| formula | symmetry | system | method | remark | result |
|---|---|---|---|---|---|
| amorphous HfO2 with 6.7 OH per 100 Å² of surface | - | reaction [C4H4N]* + Hf(NMe2)4 → NMe2* + [C4H4N]Hf(NMe2)3 (Hf(NMe2)4 = tetrakis(dimethylamido)hafnium) at a full inhibitor layer of pyrrole (bound by pyrrole + OH* → C4H4N* + H2O; 3.3 per nm²), less one molecule per cell,, 1.19 nm² cell | rev-vdW-DF2//r²SCAN+rVV10 | not checked against measurements; from a constrained structure, not a true saddle; one patch of a glass that a learned potential made; the products lie above the transition state | transition-state energy relative to the separated reactants -0.29 eV |
| bare TiN(100) | - | reaction SiH3(nBu) → SiH2(nBu)* + H* (SiH3(nBu) = butylsilane), 1.16 nm² cell | rev-vdW-DF2//r²SCAN+rVV10 | not checked against measurements | ΔEr for forming the adsorbed products from the non-interacting reactants -0.31 eV |
| amorphous Si3N4 surface with 4.3 NH2 nm⁻² and 4.3 NH nm⁻² | - | reaction N-H* + Ru(C6H6)(chd) → N-Ru(C6H6)(chd·H)* (Ru(C6H6)(chd) = (benzene)(1,3-cyclohexadiene)ruthenium), 1.16 nm² cell | optB88-vdW//r²SCAN+rVV10 | not checked against measurements; its edge-sharing tetrahedra may be unusually reactive; one patch of a glass that a learned potential made; other bonds change too; the slab has a lower form | ΔEr for forming the adsorbed products from the non-interacting reactants -0.26 eV |
| W(110) bearing 0.9 terrace Br per nm² | - | etch step *W + *Br → WBr(g) (the W is an adatom, and takes Br from the terrace), 1.13 nm² cell | RPBE//r²SCAN+rVV10 | not checked against measurements | surface reaction energy before product desorption 0.20 eV; energy change to the adsorbed product in its lowest-energy binding mode found -0.16 eV |
| HF on the bare TaC(100) surface | - | coverage 0.78 per nm², intact | rev-vdW-DF2 | at best metastable, as a reacted form is lower in r2SCAN+rVV10 | length of the shortest adsorbate-to-surface F-Ta bond 2.48 Å |
| a free-standing (111) film of 5 cation layers cut from polar orthorhombic (Pca21) ZrO2 | - | polar axis c, bare | r²SCAN+rVV10 | not checked against measurements | eff. coordination no., cation layer 1 from the positive-polarization side 5.4; eff. coordination no., cation layer 2 from the positive-polarization side 6.7; eff. coordination no., cation layer 3 from the positive-polarization side 6.6; eff. coordination no., cation layer 4 from the positive-polarization side 6.6; eff. coordination no., cation layer 5 from the positive-polarization side 5.6 |
| elementary step *Al(C2H5)(acac) → *Al(C2H5) + *acac on the Al/Rh termination of RhAl(110) | - | acac: acetylacetonate | optB88-vdW//rev-vdW-DF2 | this method puts whole depositions too far uphill | ΔE_rxn (species adsorbed separately) 0.94 eV |
| a stack of SiO2 on Si(110) | - | interface 2 | TASK | one small model of the interface; the same calculation in HSE06 missed its lab check | VBM difference, Si minus amorphous SiO2 3.38 eV; CB offset for electrons in silicon at the barrier of amorphous SiO2, EC(a-SiO2) − EC(Si) 4.11 eV |
| single gas-phase pair of neutral H and Cr atoms | - | lowest electronic state found, head-on collision, by centre-of-mass energy | scalar-relativistic ωB97M-V | not checked against measurements | turning-point distance for a collision energy of 1 eV 1.115 Å; turning-point distance for a collision energy of 3 eV 1.024 Å; turning-point distance for a collision energy of 10 eV 0.845 Å; turning-point distance for a collision energy of 30 eV 0.638 Å; turning-point distance for a collision energy of 100 eV 0.434 Å; turning-point distance for a collision energy of 300 eV 0.2818 Å |
| In-Ga-Zn oxide (amorphous, 4:2:3 metal atomic ratio) | - | In atom (bonded to 6 O at 2.02 to 2.39 Å), defect-free, quenched sample 4 | HSE06 on r²SCAN geometries | such values missed their lab check, which had only other elements; a learned potential made the glass | quadrupole coupling constant C_Q of ¹¹⁵In 208 MHz |
| Pca2₁ Hf0.25Zr0.75O2 with 6.25% Ba on cation sites, compensated by vacancies on 3.12% of O sites | - | stress-free, one quasi-random Zr23Hf7Ba2O62 cell | r²SCAN+rVV10 | not checked against measurements | lattice parameter a 5.307 Å; b lattice parameter 5.045 Å; lattice constant c 5.134 Å |
| MoCl4/β-Mo2N(001) (mixed Mo/N termination) | - | - | detailed balance with unit sticking on r²SCAN+rVV10//rev-vdW-DF2 | the same calculation in rev-vdW-DF2 missed its lab check on binding energies; may include the slab's own magnetism | log10(k_des/s⁻¹) at 200 °C -49.1; log10(k_des/s⁻¹) at 300 °C -37.3; log10(k_des/s⁻¹) at 400 °C -29.0 |
| solid Ti(C7H7)(C5H4Me) (C7H7 has SMILES C1=CC=C[CH-]C=C1) | - | molecular crystal, space group P21/c, 4 formula units per primitive cell, hypothetical packing copied from the Zr analogue | rev-vdW-DF2 | this method missed its lab check on differences between like compounds; melting and decomposition are ignored; this method overstates metal-organics' vapor pressures, on average over tenfold; a very soft mode may overstate the entropy and pressure; this functional's sublimation energies depend on the pseudopotentials | vapour pressure at 25 °C expressed as log₁₀(p/Pa) -1.7; vapour pressure at 50 °C expressed as log₁₀(p/Pa) -0.4; vapour pressure at 100 °C expressed as log₁₀(p/Pa) 1.8; vapour pressure at 150 °C expressed as log₁₀(p/Pa) 3.4; sublimation temperature at 1 Torr vapor pressure 384 K |
| In-Ga-Zn oxide (amorphous, 2:1:2 metal atomic ratio) | - | O atom (bonded to 2 In and 1 Zn; to 1 In and 3 Zn without the defect; 3.82 Å from the defect) at interstitial H (charge -1; as a hydroxyl; nearest metals Zn at 2.4 Å, In at 2.5 Å, Zn at 2.7 Å, Zn at 2.7 Å and In at 2.9 Å) | r2SCAN meta-GGA | such values missed their lab check; a learned potential made the glass; metals trap two of the electrons, and in HSE06 such forms are almost never as stable as charge +1; includes a lasting rearrangement of the glass | ¹⁷O quadrupole coupling constant (C_Q) 4.85 MHz; electric-field-gradient (EFG) asymmetry η 0.34 |
| Pd + Pd system (two neutral atoms in free space) | - | lowest electronic state found, relative to the separate atoms | scalar-relativistic PBE0 | not checked against measurements | pair interaction energy at an interatomic distance of 0.35 Å 8363.1 eV; pair interaction energy at an interatomic distance of 0.4 Å 5729.6 eV; pair interaction energy at an interatomic distance of 0.45 Å 4093.6 eV; pair interaction energy at an interatomic distance of 0.5 Å 3024.8 eV; pair interaction energy at an interatomic distance of 0.6 Å 1725.1 eV; pair interaction energy at an interatomic distance of 0.7 Å 989.6 eV |
| HBr adsorbed on Ge(100)-(2×1), with one OH and one H on each dimer, and every OH on the same side of the row | - | coverage 0.78 per nm², reacted: split into Br (unbound) and H (on O), 1 Br-H bond opened | rev-vdW-DF2//r²SCAN+rVV10 | not checked against measurements; other products may be lower | reactive chemisorption energy, gas-phase reference (negative = exothermic) -0.93 eV |
| amorphous In-Ga-Zn oxide (In:Ga:Zn = 3:1:2) | - | In atom (bonded to 6 O; 3.39 Å from the defect) at interstitial H (charge -1; as H on metal; nearest metals In at 1.8 Å, In at 2.0 Å, In at 2.8 Å, In at 3.0 Å and In at 3.4 Å) | LAK on r²SCAN geometries | such values missed their lab check, which had only other elements; a learned potential made the glass; usually not the lowest form at this charge; includes a lasting rearrangement of the glass | quadrupole coupling constant C_Q of ¹¹⁵In 206 MHz |
| adlayer of Al(CH3) on the Al termination of Al3Ta(110) | - | 1.4 nm² cell | rev-vdW-DF2 | - | Φ(θ = 0.7 nm⁻²) 3.97 eV; mean Bader charge per adsorbate at 0.7 per nm² 0.24 e; Φ(θ = 5.7 nm⁻²) 4.52 eV; mean Bader charge per adsorbate at 5.7 per nm² 0.12 e; Φ(θ = 8.6 nm⁻²) 4.71 eV; mean Bader charge per adsorbate at 8.6 per nm² 0.09 e |
| a 5-layer stack of BN in Ab Bc Ca Bc Cb stacking | - | sites lettered from the bottom, anions in capitals | rev-vdW-DF2 | not checked against measurements | ⟨φ⟩_2 − ⟨φ⟩_1 (layer averages of the electrostatic potential at the atoms, numbered from the lowest layer) 163.1 mV; ⟨φ⟩_3 − ⟨φ⟩_2 (layer averages of the electrostatic potential at the atoms, numbered from the lowest layer) 137.0 mV; ⟨φ⟩_4 − ⟨φ⟩_3 (layer averages of the electrostatic potential at the atoms, numbered from the lowest layer) -133.9 mV; ⟨φ⟩_5 − ⟨φ⟩_4 (layer averages of the electrostatic potential at the atoms, numbered from the lowest layer) -30.8 mV |
| gas-phase reaction Hhfac → CF3CCC(CF3)O + H2O | - | Hhfac: hexafluoroacetylacetone (enol), hfac: hexafluoroacetylacetonate | PBE0-D3(BJ) | - | imaginary frequency of the transition state (magnitude) 1384 cm-1; length of the breaking C-H bond in the transition state 1.596 Å; length of the breaking C-O bond in the transition state 1.513 Å; d(O–H) at the transition state for the incipient bond 1.139 Å |
| pristine Cu(111) | - | reaction HfCp2Cl2 → Hf(C5H5)Cl2* + C5H5* (HfCp2Cl2 = dichlorobis(cyclopentadienyl)hafnium), 0.88 nm² cell, gas at 10 Pa | transition-state theory on r²SCAN+rVV10 | this method missed its lab check on sticking probabilities; a higher saddle may lie on the way; crowded by its periodic images; the saddle covers only part of the step | activation energy of the reaction from the adsorbed state, from the local Arrhenius slope at 250 °C 0.75 eV; log10 of the forward prefactor in s⁻¹ at 250 °C, with the adsorbed state as the initial state 12.4; common logarithm of the forward reaction rate coefficient (per second, from the adsorbed state) at 250 °C 5.3; log10(k_−1/s⁻¹) for the reverse step at 250 °C 2.4; log10 of the forward turnover frequency in s⁻¹ at 250 °C, neglecting the reverse reaction 0.8 |
| interstitial C at the metastable form of the coincidence interface of RuAl(110) with O-terminated α-quartz SiO2(0001) | - | one solute atom per 1.26 nm², matched at 10:6 surface cells, rotated by 0°, SiO2 strained by 1.1% and -1% | GGA-PBEsol | not checked against measurements; an idealized interface, with no sites tried inside the SiO2; the partner has distorted; the clean interface may be only metastable; the interface was relaxed in a higher electronic state | energy of the solute at its most stable segregation site minus that at an interstitial site in bulk RuAl -0.91 eV |
| α-aluminum(III) oxide | - | point defect Ga_Al, charge -2, Ga relaxed off the site, no free-carrier scattering, 1e20 defects/cm³ | r²SCAN + T-matrix and Boltzmann transport | this method missed its lab check on dopants that give free carriers | average mass-only phonon-defect scattering rate at 2 THz 0.21 ns⁻¹; average mass-only phonon-defect scattering rate at 3 THz 1.4 ns⁻¹; average mass-only phonon-defect scattering rate at 4 THz 6.7 ns⁻¹; average mass-only phonon-defect scattering rate at 6 THz 120 ns⁻¹; average mass-only phonon-defect scattering rate at 8 THz 87 ns⁻¹; average mass-only phonon-defect scattering rate at 12 THz 39 ns⁻¹ |
| surface-bound CH2CHCH2 on the (0001) facet of cobalt | - | 0.85 nm² cell | RPBE//rev-vdW-DF2 | not checked against measurements | average formation energy per adsorbate at a coverage of 1.2 nm⁻², relative to gas-phase CH4 and H2 3.33 eV; average formation energy per adsorbate at a coverage of 2.4 nm⁻², relative to gas-phase CH4 and H2 3.49 eV; average formation energy per adsorbate at a coverage of 3.5 nm⁻², relative to gas-phase CH4 and H2 3.56 eV; average formation energy per adsorbate at a coverage of 4.7 nm⁻², relative to gas-phase CH4 and H2 4.11 eV; average formation energy per adsorbate at a coverage of 5.9 nm⁻², relative to gas-phase CH4 and H2 4.32 eV |
| alpha-gallium sesquioxide | No. 167 | point defect Ta_Ga | DD-RSH-CAM | - | ZPL for capture of a valence-band hole (initial charge state +1) 5.35 eV; lattice reorganization energy λ (h⁺ capture, initial q = +1) 1.17 eV; ⟨ħω⟩ (h⁺ capture, initial q = +1) 81 meV; lower bound on the Huang–Rhys factor S for hole capture in charge state +1 14.5; classical barrier ΔEb for non-radiative hole capture in the +1 charge state 3.75 eV; PL peak position for radiative hole capture by the +1 charge state 4.18 eV |
| Ge-substituted Pca2₁ Hf0.25Zr0.75O2, 6.25% of cation sites | - | stress-free, one quasi-random Zr23Hf7Ge2O64 cell | r2SCAN meta-GGA | - | ⟨ε^S⟩, static relative permittivity 27.0; static dielectric constant for E ∥ a (long axis), clamped cell 20.5; clamped static relative permittivity along b 30.3; clamped static relative permittivity along the polar axis c 30.2 |
| the gas-phase dissociative ionization e⁻ + cyclohexanone → C6H9O⁺ (SMILES O=C1[CH]CCCC1) (rearranged) + H + 2 e⁻ | - | - | PBE0-D3(BJ)//ωB97X-D3(BJ) | - | thermodynamic threshold energy at 0 K 11.17 eV |
| Si substituting for Mo at the coincidence interface of tetragonal MoSi2(110) with Ru(0001) | - | one antisite atom per 1.24 nm², matched at 7:19 surface cells, rotated by 4.2°, Ru strained by 1.6% and 1.3% | r2SCAN meta-GGA | not checked against measurements; an idealized interface, with no sites tried inside the Ru; a lower structure may exist; a lower, rearranged form isn't counted; the conductor would break within itself first | free-surface segregation energy from a substitutional site in bulk MoSi2 (negative if bound) (antisite atom on the Ru fracture surface) -5.27 eV |
| gas-phase DEA reaction CF3I + e⁻ → CF2I⁻ + F | - | - | PBE0-D3(BJ)//ωB97X-D3(BJ) | not checked against measurements | thermodynamic threshold energy at 0 K 2.72 eV |
| CH3F(ads) → CH3(ads) + F(ads) on Al-terminated γ-TiAl(110) | - | - | rev-vdW-DF2 | this method missed its lab check; the program warned about an electronic state | Ea from the adsorbed reactant 0.56 eV; apparent activation barrier, referenced to the gas-phase reactant 0.28 eV |
| IGZO | No. 160 | ordered model | HSE06 hybrid DFT | - | on-site IFC of In (softest axis) 10.3 eV/Å²; intermediate principal on-site spring constant k_mid of indium 19.5 eV/Å²; largest eigenvalue of the on-site force-constant matrix of In 19.5 eV/Å² |
| Al3O3N with an amorphous structure | - | reaction Al-N + H2O → Al-OH + H-N of one molecule with one Al-N bond, at one 1.82 Å bond picked as typical, with the attacked Al bonded to 2 O and 2 N, and the leaving N to 4 Al at angles of 106°, 115° and 127° to the bond | PBE0-D3(BJ) on r²SCAN+rVV10 geometries | barely checked against measurements; a learned potential made the glass; other bonds change too; probably about 0.2 eV too low, to judge by coupled cluster on molecules; the search is unsure in glasses with a metal; the attacked bond doesn't fully break | reaction barrier measured from the free molecule and the empty glass 1.83 eV |